First-principles data

GGA-PBE run on rhombohedral Cd2Hg2ZnTe5 (space group R3m), under biaxial strain of +0.75% in the (0001) plane finished: elastic strain energy = 0.701 meV/atom, mean in-plane stress σ_∥ (positive = tensile) = 0.493 GPa
PBE+D3 run on zinc-blende GaP (space group F-43m), +2.4% biaxial strain in the (001) plane, other dimensions held finished: elastic strain energy = 13.08 meV/atom, mean in-plane stress σ_∥ (positive = tensile) = 4.037 GPa
GGA-PBEsol run on SnPtSe2S2, sheet, +1.5% biaxial strain in its plane finished: elastic strain energy = 5.203 meV/atom, average in-plane stress (tensile positive) = 1.409 N/m
PET-MAD-S 1.6 (machine-learned potential) run on trigonal ordered Ga0.5Al0.5N (space group P3m1), under biaxial strain of -1% in the (0001) plane finished: elastic strain energy = 3.023 meV/atom, mean in-plane stress σ_∥ (positive = tensile) = -4.522 GPa
PET-OMat-S (machine-learned potential) run on zinc blende CdS (space group F-43m), +1.5% uniaxial deformation along [111], cell otherwise fixed finished: elastic strain energy = 1.642 meV/atom, σ (uniaxial, tension positive) = 1.316 GPa
MACE-MPA-0 (machine-learned potential) run on monoclinic SnSi2O6 (space group C2), under biaxial strain of -1.2% in the (010) plane finished: elastic strain energy = 1.274 meV/atom, mean in-plane stress σ_∥ (positive = tensile) = -1.162 GPa
MACE-MPA-0 (machine-learned potential) run on BaPbHf2O6 (space group P4/mmm), +1.8% shear strain between [100] and [001] finished: elastic strain energy = 1.183 meV/atom, τ = 1.437 GPa
SevenNet-l3i5 (machine-learned potential) run on B2 CoFe, +1.6% strain applied along the [001] axis finished: elastic strain energy = 0.072 meV/atom, σ (uniaxial, tension positive) = 0.103 GPa